RhPt$_3$Al$_4$ (R3, rhombohedral), neutral vacant Al site (Va$_\text{Al}$) (next to 6 Al, 6 Pt and 1 Rh), 32 atoms per supercell | r²SCAN | electronic density of states near the Fermi level (within about 0.4 eV): 0.404 states/eV per atom
CoSn$_2$ (I4/mcm, tetragonal) | r2SCAN+rVV10 | electronic density of states near the Fermi level (within about 0.4 eV): 0.496 states/eV per atom
WCrMn$_4$ (F-43m, cubic), neutral antisite Mn on the W sublattice (Mn$_\text{W}$), 24 atoms per supercell | TM | electronic density of states near the Fermi level (within about 0.4 eV): 1.313 states/eV per atom | spin polarization ratio near the Fermi energy: -9.16 % | largest single-site spin moment (m$_{max}$): 2.654 μB
Sc$_5$ZrSb$_6$ (C2/m, monoclinic), neutral vacant Sc site (Va$_\text{Sc}$) (site 3 of 3), 48 atoms per supercell | r2SCAN+D3(BJ)-ATM | electronic density of states near the Fermi level (within about 0.4 eV): 0.223 states/eV per atom
Ni$_2$Se$_3$ (R-3c, rhombohedral), (0001) face, film 10.4 angstroms in thickness | HSE06 | electronic density of states near the Fermi level (within about 0.4 eV): 0.487 states/eV per atom
In$_5$NAs$_3$Sb (R3m, rhombohedral) | HSEsol | electronic density of states near the Fermi level (within about 0.4 eV): 0.060 states/eV per atom
Pd$_2$Au$_7$ (P-31m, trigonal), Ag at the Au position (Ag$_\text{Au}$) (next to 6 Au and 6 Pd), 1/21 substitution | HISS | electronic density of states near the Fermi level (within about 0.4 eV): 0.237 states/eV per atom
Nb$_2$Co$_{12}$P$_7$ (P-6, hexagonal), neutral vacant P site (Va$_\text{P}$) (next to 7 Co and 2 Nb), 42 atoms per supercell | r²SCAN | electronic density of states near the Fermi level (within about 0.4 eV): 0.533 states/eV per atom | spin polarization ratio near the Fermi energy: -3.63 % | M$_{tot}$ per cell: 18.2 μB | largest single-site spin moment (m$_{max}$): 1.323 μB
FeIr$_4$Al$_3$ (P4/mmm, tetragonal), neutral vacant Fe site (Va$_\text{Fe}$), 32 atoms per supercell | HSE06 | electronic density of states near the Fermi level (within about 0.4 eV): 0.130 states/eV per atom | spin polarization ratio near the Fermi energy: 12.09 % | M$_{tot}$ per cell: 13.34 μB | largest single-site spin moment (m$_{max}$): 3.707 μB
CuMnBr$_6$ (C2/m, monoclinic), Bi at the Cu position (Bi$_\text{Cu}$), 1/4 substitution | rVV10 (remark: doubtful: the cells may differ in a second way, such as a distortion that only some of them made, so their differences needn't come from the stated change) | electronic density of states near the Fermi level (within about 0.4 eV): 0.483 states/eV per atom | spin polarization ratio near the Fermi energy: 42.76 %
LaCoBN (P4/nmm, tetragonal), Al at the B position (Al$_\text{B}$), 1/8 substitution | HSE06 | electronic density of states near the Fermi level (within about 0.4 eV): 0.113 states/eV per atom
Ti4GeSi (P4/mcc), neutral Ge vacancy, 24-atom cell | WC | electronic density of states near the Fermi level (within about 0.4 eV): 0.823 states/eV per atom
Ir$_2$Ni$_3$Cu$_3$Al$_8$ (P4mm, tetragonal) | r²SCAN | electronic density of states near the Fermi level (within about 0.4 eV): 0.325 states/eV per atom
Au$_2$Ag$_7$ (P-62m, hexagonal), Pt at the Ag position (Pt$_\text{Ag}$) (11-fold site), 1/21 substitution | r²SCAN | electronic density of states near the Fermi level (within about 0.4 eV): 0.274 states/eV per atom
Ti$_2$In$_5$ (P4/mbm, tetragonal), Tl at the In position (Tl$_\text{In}$) (site 1 of 2), 1/20 substitution | r2SCAN+SOC | electronic density of states near the Fermi level (within about 0.4 eV): 0.635 states/eV per atom
W2C (Pbcn), Si substituting for C, 1 in 8 | SCAN+rVV10 | electronic density of states near the Fermi level (within about 0.4 eV): 0.470 states/eV per atom
Pt$_4$AgTe$_8$ (I-4m2, tetragonal) | GGA-PBEsol | electronic density of states near the Fermi level (within about 0.4 eV): 0.419 states/eV per atom
ZrRh$_2$Cu (P4/mmm, tetragonal), neutral C at an interstitial site (C$_\text{i}$), 32 atoms per supercell | SOGGA | electronic density of states near the Fermi level (within about 0.4 eV): 0.434 states/eV per atom
Mg$_3$Pd$_4$Al (I4/mmm, tetragonal) | rev-vdW-DF2 | electronic density of states near the Fermi level (within about 0.4 eV): 0.381 states/eV per atom
CuO (P4$_2$/mmc, tetragonal), F at the O position (F$_\text{O}$), x_F = 25% | GGA-PBEsol | electronic density of states near the Fermi level (within about 0.4 eV): 0.680 states/eV per atom
GeSbTe$_3$ (P2$_1$/m, monoclinic) | r2SCAN+rVV10 | electronic density of states near the Fermi level (within about 0.4 eV): 0.475 states/eV per atom
Nb (Im-3m), Mn substituting for Nb, 1 in 54 | GGA-PBEsol | electronic density of states near the Fermi level (within about 0.4 eV): 1.323 states/eV per atom
MoN (P3m1, trigonal), S at the N position (S$_\text{N}$), 1/18 substitution | GGA-PBEsol | electronic density of states near the Fermi level (within about 0.4 eV): 0.534 states/eV per atom
LaPdAl$_{11}$ (C2/m, monoclinic), Ni at the Pd position (Ni$_\text{Pd}$), 1/4 substitution | r²SCAN | electronic density of states near the Fermi level (within about 0.4 eV): 0.415 states/eV per atom
Ti$_3$CuAl$_8$ (Imm2, orthorhombic), neutral vacant Al site (Va$_\text{Al}$) (site 7 of 8), 24 atoms per supercell | GGA-PBEsol | electronic density of states near the Fermi level (within about 0.4 eV): 0.518 states/eV per atom
BaFeCoP$_2$ (I-4m2, tetragonal), neutral vacant Fe site (Va$_\text{Fe}$), 25 atoms per supercell | HSE06 | electronic density of states near the Fermi level (within about 0.4 eV): 0.304 states/eV per atom
Ru$_2$NiCu (P4/mmm, tetragonal), neutral antisite Cu on the Ru sublattice (Cu$_\text{Ru}$), 36 atoms per supercell | optB88-vdW | electronic density of states near the Fermi level (within about 0.4 eV): 1.206 states/eV per atom
CoCu$_6$Al (Pmmm, orthorhombic) | HSE06 | electronic density of states near the Fermi level (within about 0.4 eV): 0.262 states/eV per atom | largest single-site spin moment (m$_{max}$): 2.032 μB
ScFeSi (P-62m, hexagonal) | OFR2 | electronic density of states near the Fermi level (within about 0.4 eV): 0.695 states/eV per atom | spin polarization ratio near the Fermi energy: -11.10 % | largest single-site spin moment (m$_{max}$): 0.423 μB
Zr$_2$Mo$_2$C$_3$ (R3m, rhombohedral), neutral vacant Zr site (Va$_\text{Zr}$) (6-fold site), 28 atoms per supercell | r²SCAN | electronic density of states near the Fermi level (within about 0.4 eV): 0.480 states/eV per atom
Si7C5 (Pm) | TM | electronic density of states near the Fermi level (within about 0.4 eV): 0.162 states/eV per atom
TaPd$_5$Al (P4/mmm, tetragonal), vanadium at the Ta position, 1/4 substitution | GGA-PBEsol | electronic density of states near the Fermi level (within about 0.4 eV): 0.276 states/eV per atom | spin polarization ratio near the Fermi energy: 48.77 % | M$_{tot}$ per cell: 1.46 μB | largest single-site spin moment (m$_{max}$): 1.453 μB